DFT-r2SCAN gives F at the grain boundary of a Σ3 (112)[1-10] symmetric tilt bicrystal of fcc Ir (substituting for Ir, 1.38 solute atoms per nm²) a closest F-Ir approach of 2.10 Å, a Bader charge of the F solute of -0.64 e and an expansion normal to the boundary relative to the clean boundary of -0.01 Å.